Task: estimate the DFT (PBEsol) result for AuSr2N (R-3m, no. 166).
Answer: lowest ω<sub>opt</sub>(Γ) (< 0 if imaginary) 62.33 cm⁻¹

Q: What does r2SCAN meta-GGA give for Cs<sub>2</sub>NaTa<sub>3</sub>O<sub>9</sub> (P-3m1) (remark: doubtful: two programs disagree under PBEsol)?
A: The lowest ω<sub>opt</sub>(Γ) (< 0 if imaginary) is -195.3 cm⁻¹.

Task: estimate the DFT (PBEsol) result for OsSi<sub>4</sub>As<sub>4</sub> (P1).
Answer: lowest ω<sub>opt</sub>(Γ) (< 0 if imaginary) 130.4 cm⁻¹, average electronic part of the relative permittivity 16.70 and orientationally averaged refractive index in the long-wavelength limit 4.087

Task: estimate the CAM-B3LYP+SOC result for CsAgPo (P4/nmm) (biaxially strained by +2% in the (001) plane).
Answer: lowest ω<sub>opt</sub>(Γ) (< 0 if imaginary) 25.40 cm⁻¹

Q: What does DFT (PBEsol) give for wurtzite GaN (P63mc)?
A: The lowest ω<sub>opt</sub>(Γ) (< 0 if imaginary) is 137.9 cm⁻¹, the direction-averaged lattice contribution to the thermal conductivity at 300 K is 216.4 W m-1 K-1, the basal-plane (⊥ c) lattice thermal conductivity at T = 300 K is 219.3 W m-1 K-1, the c-axis lattice thermal conductivity at 300 K is 210.5 W m-1 K-1 and the directionally averaged lattice thermal conductivity at 300 K without isotope scattering is 294.2 W m-1 K-1.
In experiments on it, the thermal conductivity is 2.25 W/(cm K) (wurtzite, 300 K), the thermal conductivity is 2 W/(cm K) (single crystal, 1e+18 carriers per cm³, in the basal plane, 298 K, n-type, laser flash) and the thermal conductivity is 2 W/(cm K) (single crystal, 1e+18 carriers per cm³, along c, 298 K, n-type, laser flash).

Q: What does DFT (PBEsol) give for MoCu (Pmma)?
A: The lowest ω<sub>opt</sub>(Γ) (< 0 if imaginary) is -74.81 cm⁻¹.

Task: estimate the r2SCAN meta-GGA result for WInO<sub>4</sub> (Cmmm) (biaxially strained by +3% in the (001) plane).
Answer: lowest ω<sub>opt</sub>(Γ) (< 0 if imaginary) 104.3 cm⁻¹

Task: estimate the PET-OMAD-S+D3(BJ) (machine-learned potential) result for HgF<sub>2</sub> (Pnma) (+1% uniaxial deformation along [100]).
Answer: lowest ω<sub>opt</sub>(Γ) (< 0 if imaginary) 38.86 cm⁻¹

Q: What does r2SCAN meta-GGA give for AuCd (R-3m)?
A: The lowest ω<sub>opt</sub>(Γ) (< 0 if imaginary) is 69.27 cm⁻¹.

Task: estimate the MACE-MPA-0 (machine-learned potential) result for Nb<sub>2</sub>W (I4/mmm).
Answer: lowest ω<sub>opt</sub>(Γ) (< 0 if imaginary) 153.0 cm⁻¹

Task: estimate the r2SCAN meta-GGA result for IrSi<sub>2</sub> (I4/mcm).
Answer: lowest ω<sub>opt</sub>(Γ) (< 0 if imaginary) 90.64 cm⁻¹

Task: estimate the DFT (PBEsol) result for ZnInAsSe (R3m).
Answer: lowest ω<sub>opt</sub>(Γ) (< 0 if imaginary) 44.79 cm⁻¹

Task: estimate the r2SCAN meta-GGA result for Ni3PdZn8 (Pm-3m).
Answer: lowest ω<sub>opt</sub>(Γ) (< 0 if imaginary) 62.84 cm⁻¹

Q: What does PET-MAD-S 1.6 (machine-learned potential) give for ZnInF6 (R-3) (+3.6% shear strain between [0001] and [1-100])?
A: The lowest ω<sub>opt</sub>(Γ) (< 0 if imaginary) is 122.6 cm⁻¹.

Q: What does BEEF-vdW give for MoAs<sub>2</sub> (P-6m2)?
A: The lowest ω<sub>opt</sub>(Γ) (< 0 if imaginary) is 167.5 cm⁻¹.

Q: What does DFT (PBEsol) give for MgAg2SnS4 (I-42m)?
A: The lowest ω<sub>opt</sub>(Γ) (< 0 if imaginary) is 43.72 cm⁻¹.